First-principles data

Task: estimate the r2SCAN+rVV10 result for a gain peak (mostly the rock of CH3 bonded to N) in the infrared difference spectrum (after less before, reacting groups only, field normal to the surface, 20 cm-1 line width) of the step O-SiMe3* + ZrCp(NMe2)3 → O-Zr(C5H5)(NMe2)2* + SiMe3(NMe2) (earlier: SiMe3(NMe2) binds at O-H and loses NMe2 as HNMe2) on hydroxylated (101) face of α-cristobalite SiO₂ with 4.9 OH nm⁻² present as single silanols (slab model with a cell area of 1.6 nm²) (remark: not checked against measurements; the product may have lower forms).
Answer: infrared intensity gained (per cell, as that of one line of the same height) 15 km/mol

Task: estimate the r2SCAN+rVV10 result for a gain peak (mostly the scissor of NH2 bonded to two Mo) in the infrared difference spectrum (after less before, reacting groups only, field normal to the surface, 20 cm-1 line width) of the step NH3 → NH2* + H* (NH3 dissociates at a bond to H) on Mo(110) with O occupying threefold hollows at half-monolayer coverage, (2×1) (slab model with a cell area of 1.1 nm²) (remark: not checked against measurements; the product may have lower forms).
Answer: infrared intensity gained (per cell, as that of one line of the same height) 33 km/mol